Calculated properties

We ran a collision-limit estimate on PBE0-D3(BJ) on the gas-phase reaction [Hf(SiH3)4]2 → 2 Hf(SiH3)4 (remark: not checked against measurements) and found that its log10 of an upper bound on the high-pressure rate constant in s⁻¹ (200 °C) is -29.8, its log10 of an upper bound on the high-pressure rate constant in s⁻¹ (300 °C) is -20.3 and its log10 of an upper bound on the high-pressure rate constant in s⁻¹ (400 °C) is -13.6.
When the gas-phase reaction [ZnCl(OMe)]2 → 2 ZnCl(OMe) is calculated with a collision-limit estimate on PBE0-D3(BJ) (remark: not checked against measurements), the log10 of an upper bound on the high-pressure rate constant in s⁻¹ (200 °C) is -1.3 and the log10 of an upper bound on the high-pressure rate constant in s⁻¹ (300 °C) is 2.3.
We ran a collision-limit estimate on ωB97M(2)//PBE0-D3(BJ) on the gas-phase reaction ZrF(OMe)3 → ZrF(OMe)2 + OMe (remark: not checked against measurements) and found that its log10 of an upper bound on the high-pressure rate constant in s⁻¹ (200 °C) is -33.0, its log10 of an upper bound on the high-pressure rate constant in s⁻¹ (300 °C) is -23.8 and its log10 of an upper bound on the high-pressure rate constant in s⁻¹ (400 °C) is -17.3.
We ran a collision-limit estimate on PBE0-D3(BJ) on the gas-phase reaction TiCp(OMe)3 → Ti(OMe)3 + Cp (remark: not checked against measurements) and found that its log10 of an upper bound on the high-pressure rate constant in s⁻¹ (200 °C) is -10.3, its log10 of an upper bound on the high-pressure rate constant in s⁻¹ (300 °C) is -4.8 and its log10 of an upper bound on the high-pressure rate constant in s⁻¹ (400 °C) is -1.0.
When the gas-phase reaction Rh(OAc)3 → Rh(OAc)2 + OAc is calculated with a collision-limit estimate on PBE0-D3(BJ) (remark: not checked against measurements), the log10 of an upper bound on the high-pressure rate constant in s⁻¹ (400 °C) is -1.4.
We ran a collision-limit estimate on r2SCAN-D4//PBE0-D3(BJ) on the gas-phase reaction Ru(CO)4(PF3) → Ru(CO)4 + PF3 (remark: not checked against measurements) and found that its log10 of an upper bound on the high-pressure rate constant in s⁻¹ (200 °C) is 3.0, its log10 of an upper bound on the high-pressure rate constant in s⁻¹ (300 °C) is 5.8 and its log10 of an upper bound on the high-pressure rate constant in s⁻¹ (400 °C) is 7.7.
When the gas-phase reaction RhH(PF3)4 → RhH(PF3)3 + PF3 is calculated with a collision-limit estimate on ωB97M(2)//PBE0-D3(BJ) (remark: not checked against measurements), the log10 of an upper bound on the high-pressure rate constant in s⁻¹ (200 °C) is 4.6, the log10 of an upper bound on the high-pressure rate constant in s⁻¹ (300 °C) is 7.3 and the log10 of an upper bound on the high-pressure rate constant in s⁻¹ (400 °C) is 9.2.
We ran a collision-limit estimate on CCSD(T)//PBE0-D3(BJ) on the gas-phase reaction Mo(PF3)5 → Mo(PF3)4 + PF3 (remark: not checked against measurements) and found that its log10 of an upper bound on the high-pressure rate constant in s⁻¹ (200 °C) is 0.9, its log10 of an upper bound on the high-pressure rate constant in s⁻¹ (300 °C) is 4.1 and its log10 of an upper bound on the high-pressure rate constant in s⁻¹ (400 °C) is 6.3.
When the gas-phase reaction TaCl4(Me-amd) → TaCl3(Me-amd) + Cl (Me-amd: N,N'-dimethylacetamidinato) is calculated with a collision-limit estimate on ωB97M(2)//PBE0-D3(BJ) (remark: not checked against measurements), the log10 of an upper bound on the high-pressure rate constant in s⁻¹ (200 °C) is -23.9, the log10 of an upper bound on the high-pressure rate constant in s⁻¹ (300 °C) is -16.8 and the log10 of an upper bound on the high-pressure rate constant in s⁻¹ (400 °C) is -11.7.
We ran a collision-limit estimate on ωB97M(2)//PBE0-D3(BJ) on the gas-phase reaction HfCpF3 → HfCpF2 + F (remark: not checked against measurements) and found that its log10 of an upper bound on the high-pressure rate constant in s⁻¹ (200 °C) is -54.0, its log10 of an upper bound on the high-pressure rate constant in s⁻¹ (300 °C) is -41.6 and its log10 of an upper bound on the high-pressure rate constant in s⁻¹ (400 °C) is -32.9.
We ran a collision-limit estimate on CCSD(T)//PBE0-D3(BJ) on the gas-phase reaction SnCl3(O2CH) → SnCl3 + O2CH (remark: not checked against measurements; a large T1 diagnostic; the program warned about an electronic state) and found that its log10 of an upper bound on the high-pressure rate constant in s⁻¹ (200 °C) is -20.6, its log10 of an upper bound on the high-pressure rate constant in s⁻¹ (300 °C) is -13.6 and its log10 of an upper bound on the high-pressure rate constant in s⁻¹ (400 °C) is -8.7.
When the gas-phase reaction Hf(NH2)(OMe)3 → Hf(OMe)3 + NH2 is calculated with a collision-limit estimate on PBE0-D3(BJ) (remark: not checked against measurements), the log10 of an upper bound on the high-pressure rate constant in s⁻¹ (200 °C) is -27.4, the log10 of an upper bound on the high-pressure rate constant in s⁻¹ (300 °C) is -19.4 and the log10 of an upper bound on the high-pressure rate constant in s⁻¹ (400 °C) is -13.8.
We ran a collision-limit estimate on ωB97M-V//PBE0-D3(BJ) on the gas-phase reaction W(CO)5(PF3) → W(CO)5 + PF3 (remark: not checked against measurements) and found that its log10 of an upper bound on the high-pressure rate constant in s⁻¹ (200 °C) is -1.2, its log10 of an upper bound on the high-pressure rate constant in s⁻¹ (300 °C) is 2.3 and its log10 of an upper bound on the high-pressure rate constant in s⁻¹ (400 °C) is 4.7.
We ran a collision-limit estimate on CCSD(T)//PBE0-D3(BJ) on the gas-phase reaction Mg(SiH3)2 → Mg(SiH3) + SiH3 (remark: not checked against measurements) and found that its log10 of an upper bound on the high-pressure rate constant in s⁻¹ (400 °C) is -1.6.
When the gas-phase reaction LaCp2(vinyl) → LaCp2 + vinyl is calculated with a collision-limit estimate on r2SCAN-D4//PBE0-D3(BJ) (remark: not checked against measurements), the log10 of an upper bound on the high-pressure rate constant in s⁻¹ (200 °C) is -14.0, the log10 of an upper bound on the high-pressure rate constant in s⁻¹ (300 °C) is -8.2 and the log10 of an upper bound on the high-pressure rate constant in s⁻¹ (400 °C) is -4.1.
When the gas-phase reaction HfCl3(OPh) → HfCl3 + OPh is calculated with a collision-limit estimate on r2SCAN-D4//PBE0-D3(BJ) (remark: not checked against measurements), the log10 of an upper bound on the high-pressure rate constant in s⁻¹ (200 °C) is -27.7, the log10 of an upper bound on the high-pressure rate constant in s⁻¹ (300 °C) is -19.5 and the log10 of an upper bound on the high-pressure rate constant in s⁻¹ (400 °C) is -13.8.
When the gas-phase reaction Hf(OH)(OMe)3 → Hf(OMe)3 + OH is calculated with a collision-limit estimate on PBE0-D3(BJ) (remark: not checked against measurements), the log10 of an upper bound on the high-pressure rate constant in s⁻¹ (200 °C) is -39.6, the log10 of an upper bound on the high-pressure rate constant in s⁻¹ (300 °C) is -29.6 and the log10 of an upper bound on the high-pressure rate constant in s⁻¹ (400 °C) is -22.6.
When the gas-phase reaction Ag(hfac)(PH3) → Ag(hfac) + PH3 (hfac: hexafluoroacetylacetonato) is calculated with a collision-limit estimate on CCSD(T)//PBE0-D3(BJ) (remark: not checked against measurements), the log10 of an upper bound on the high-pressure rate constant in s⁻¹ (200 °C) is 3.8, the log10 of an upper bound on the high-pressure rate constant in s⁻¹ (300 °C) is 6.2 and the log10 of an upper bound on the high-pressure rate constant in s⁻¹ (400 °C) is 7.8.
We ran a collision-limit estimate on PBE0-D3(BJ) on the gas-phase reaction Pt(PF3)2 → Pt(PF3) + PF3 (remark: not checked against measurements) and found that its log10 of an upper bound on the high-pressure rate constant in s⁻¹ (300 °C) is 0.5.
We ran a collision-limit estimate on CCSD(T)//PBE0-D3(BJ) on the gas-phase reaction MoCl3(NMe2)2 → MoCl3(NMe2) + NMe2 (remark: not checked against measurements) and found that its log10 of an upper bound on the high-pressure rate constant in s⁻¹ (300 °C) is 0.1 and its log10 of an upper bound on the high-pressure rate constant in s⁻¹ (400 °C) is 2.9.
We ran a collision-limit estimate on ωB97M-V//PBE0-D3(BJ) on the gas-phase reaction AlMe(NMe2)2 → AlMe(NMe2) + NMe2 (remark: not checked against measurements) and found that its log10 of an upper bound on the high-pressure rate constant in s⁻¹ (200 °C) is -23.2.
When the gas-phase reaction MoCl5(NCMe) → MoCl5 + MeCN (NCMe: acetonitrile) is calculated with a collision-limit estimate on r2SCAN-D4//PBE0-D3(BJ) (remark: not checked against measurements), the log10 of an upper bound on the high-pressure rate constant in s⁻¹ (200 °C) is 10.3, the log10 of an upper bound on the high-pressure rate constant in s⁻¹ (300 °C) is 11.6 and the log10 of an upper bound on the high-pressure rate constant in s⁻¹ (400 °C) is 12.4.
We ran a collision-limit estimate on ωB97M(2)//PBE0-D3(BJ) on the gas-phase reaction [LiMe]2 → 2 LiMe (remark: not checked against measurements) and found that its log10 of an upper bound on the high-pressure rate constant in s⁻¹ (200 °C) is -4.2, its log10 of an upper bound on the high-pressure rate constant in s⁻¹ (300 °C) is -0.7 and its log10 of an upper bound on the high-pressure rate constant in s⁻¹ (400 °C) is 1.7.
We ran a collision-limit estimate on PBE0-D3(BJ) on the gas-phase reaction W(PF3)5 → W(PF3)4 + PF3 (remark: not checked against measurements) and found that its log10 of an upper bound on the high-pressure rate constant in s⁻¹ (200 °C) is -3.0, its log10 of an upper bound on the high-pressure rate constant in s⁻¹ (300 °C) is 0.8 and its log10 of an upper bound on the high-pressure rate constant in s⁻¹ (400 °C) is 3.5.
When the gas-phase reaction MnCp(CO)2(NMe3) → MnCp(CO)(NMe3) + CO is calculated with a collision-limit estimate on ωB97M(2)//PBE0-D3(BJ) (remark: not checked against measurements; far from the other functionals; a ground state's spin is unsure), the log10 of an upper bound on the high-pressure rate constant in s⁻¹ (400 °C) is -0.7.
When the gas-phase reaction GaF3(py) → GaF3 + pyridine (py: pyridine) is calculated with a collision-limit estimate on ωB97M-V//PBE0-D3(BJ) (remark: not checked against measurements), the log10 of an upper bound on the high-pressure rate constant in s⁻¹ (200 °C) is -0.3 and the log10 of an upper bound on the high-pressure rate constant in s⁻¹ (300 °C) is 2.9.
We ran a collision-limit estimate on CCSD(T)//PBE0-D3(BJ) on the gas-phase reaction Mn(CF3)(CO)5 → Mn(CO)5 + CF3 (remark: not checked against measurements; a large T1 diagnostic) and found that its log10 of an upper bound on the high-pressure rate constant in s⁻¹ (200 °C) is -8.8, its log10 of an upper bound on the high-pressure rate constant in s⁻¹ (300 °C) is -3.9 and its log10 of an upper bound on the high-pressure rate constant in s⁻¹ (400 °C) is -0.4.
When the gas-phase reaction W(CO)5(NMe3) → W(CO)5 + NMe3 is calculated with a collision-limit estimate on CCSD(T)//PBE0-D3(BJ) (remark: not checked against measurements), the log10 of an upper bound on the high-pressure rate constant in s⁻¹ (200 °C) is 1.1, the log10 of an upper bound on the high-pressure rate constant in s⁻¹ (300 °C) is 4.1 and the log10 of an upper bound on the high-pressure rate constant in s⁻¹ (400 °C) is 6.3.
We ran a collision-limit estimate on ωB97M-V//PBE0-D3(BJ) on the gas-phase reaction InMe2(GeH3) → InMe2 + GeH3 (remark: not checked against measurements) and found that its log10 of an upper bound on the high-pressure rate constant in s⁻¹ (200 °C) is -10.3, its log10 of an upper bound on the high-pressure rate constant in s⁻¹ (300 °C) is -5.4 and its log10 of an upper bound on the high-pressure rate constant in s⁻¹ (400 °C) is -2.0.
We ran a collision-limit estimate on PBE0-D3(BJ) on the gas-phase reaction BCl2(Me-amd) → BCl(Me-amd) + Cl (Me-amd: N,N'-dimethylacetamidinato) (remark: not checked against measurements) and found that its log10 of an upper bound on the high-pressure rate constant in s⁻¹ (200 °C) is -29.4.
When the gas-phase reaction MgCpMe → MgCp + Me is calculated with a collision-limit estimate on ωB97M(2)//PBE0-D3(BJ) (remark: not checked against measurements), the log10 of an upper bound on the high-pressure rate constant in s⁻¹ (200 °C) is -12.2, the log10 of an upper bound on the high-pressure rate constant in s⁻¹ (300 °C) is -7.0 and the log10 of an upper bound on the high-pressure rate constant in s⁻¹ (400 °C) is -3.4.